First-principles data

When AlCr6Rh3O24 (R3) is calculated with r2SCAN+U with independent particles and r2SCAN+U's gap, where absorption reaches 1 per μm (remark: by direct transitions alone, 0.06 eV above the indirect gap), the photon energy at α = 1 × 10⁴ cm⁻¹ is 1.22 eV.

We ran r2SCAN with independent particles and HSE06's gap, where absorption reaches 1 per μm on BaSr6PbBe4Ti7O26 (Cm) (gap: HSE06, wavelength: 589, thickness: 500) (remark: by direct transitions alone, 0.66 eV above the indirect gap) and found that its photon energy at α = 1 × 10⁴ cm⁻¹ is 3.90 eV.

When Nb3V3O8 (P21/m) (gap: HSE06, wavelength: 1550, thickness: 500) is calculated with r2SCAN+U with independent particles and HSE06's gap, where absorption reaches 1 per μm (remark: by direct transitions alone, 0.23 eV above the indirect gap), the photon energy at α = 1 × 10⁴ cm⁻¹ is 1.57 eV.

When Si3O2F6 (C2/c) is calculated with r2SCAN with independent particles and HSE06's gap, where absorption reaches 1 per μm, the photon energy at α = 1 × 10⁴ cm⁻¹ is 2.59 eV.

When SrLaMoTcO6 (Pc) is calculated with r2SCAN+U with independent particles and r2SCAN+U's gap, where absorption reaches 1 per μm (remark: by direct transitions alone, 0.26 eV above the indirect gap), the photon energy at α = 1 × 10⁴ cm⁻¹ is 1.93 eV.

We ran r2SCAN with independent particles and G0W0's gap, where absorption reaches 1 per μm on Zr8O15 (P1) (remark: by direct transitions alone, 0.11 eV above the indirect gap) and found that its photon energy at α = 1 × 10⁴ cm⁻¹ is 2.50 eV.

When LiLuTiO4 (Pnma) is calculated with an independent-particle absorption spectrum (r2SCAN, shifted to HSE06's gap), the photon energy at α = 1 × 10⁴ cm⁻¹ is 4.10 eV, the long-wavelength birefringence in the independent-particle approximation is 0.116, the polarization-dependent absorption edge shift is 0.13 eV, the independent-particle refractive index in the long-wavelength limit is 2.10, the independent-particle electronic dielectric constant is 4.41 and the absorption coefficient at 589 nm is 0.00 per μm.

When In8Te12S3 (C2/c) is calculated with r2SCAN+rVV10 with independent particles and HSE06's gap, where absorption reaches 1 per μm, the photon energy at α = 1 × 10⁴ cm⁻¹ is 1.65 eV.

When dipotassium triselenide (K2Se3) (Aea2) is calculated with an independent-particle absorption spectrum (r2SCAN+rVV10, shifted to HSE06's gap), the photon energy at α = 1 × 10⁴ cm⁻¹ is 1.61 eV, the long-wavelength birefringence in the independent-particle approximation is 0.620, the polarization-dependent absorption edge shift is 0.60 eV, the independent-particle refractive index in the long-wavelength limit is 2.32, the independent-particle electronic dielectric constant is 5.37 and the maximum theoretical power conversion efficiency (PCE) of a solar absorber layer 100 nm thick is 21.0 %.

When Ba3ZrSnO6 (R-3c) is calculated with r2SCAN with independent particles and HSE06's gap, where absorption reaches 1 per μm, the photon energy at α = 1 × 10⁴ cm⁻¹ is 2.23 eV.

We ran r2SCAN with independent particles and HSE06's gap, where absorption reaches 1 per μm on Ba3InAsP2 (Cmce) (gap: HSE06, wavelength: 589, thickness: 50) and found that its photon energy at α = 1 × 10⁴ cm⁻¹ is 1.45 eV.

We ran r2SCAN with independent particles and HSE06's gap, where absorption reaches 1 per μm on β-magnesium molybdate (C2/m) (remark: by direct transitions alone, 0.16 eV above the indirect gap) and found that its photon energy at α = 1 × 10⁴ cm⁻¹ is 5.36 eV.